Simulation summary

Q: What does r2SCAN+rVV10 give for HfO2:Sc (6.25 cat%) in the monoclinic P21/c phase with compensating V_O on 1.56% of sites (clamped to the polar phase's (111) plane at +1% biaxial strain, in its own lowest orientation, one quasi-random Hf30Sc2O63 cell)?
A: The Bader charge of Sc (average) is 2.10 e, the Bader charge of Hf (average) is 2.71 e and the Bader charge of O (average) is -1.36 e.

Q: What does r2SCAN+rVV10 give for Hf0.5Zr0.5O2:Sc (12.5 cat%) in the monoclinic P21/c phase with compensating V_O on 3.12% of sites (clamped to the polar phase's (001) plane at +2% biaxial strain, in its own lowest orientation, one quasi-random Hf14Zr14Sc4O62 cell)?
A: The Bader charge of Sc (average) is 2.11 e, the Bader charge of Hf (average) is 2.71 e, the Bader charge of Zr (average) is 2.68 e and the Bader charge of O (average) is -1.35 e.

Task: estimate the r2SCAN+rVV10 result for antipolar orthorhombic (Pbca) HfO2 with Sc on 6.25% of the cation sites, compensating vacancies on 1.56% of the O sites and uncompensated vacancies on 3.12% of the O sites (stress-free, one quasi-random Hf30Sc2O61 cell).
Answer: Bader charge of Sc (average) 2.08 e, Bader charge of Hf (average) 2.65 e and Bader charge of O (average) -1.37 e

Q: What does r2SCAN+rVV10 give for Hf0.5Zr0.5O2:Sc (6.25 cat%) in the monoclinic P21/c phase with compensating V_O on 1.56% of sites (clamped to the polar phase's (001) plane at +1% biaxial strain, in its own lowest orientation, one quasi-random Hf15Zr15Sc2O63 cell)?
A: The Bader charge of Sc (average) is 2.11 e, the Bader charge of Hf (average) is 2.72 e, the Bader charge of Zr (average) is 2.68 e and the Bader charge of O (average) is -1.35 e.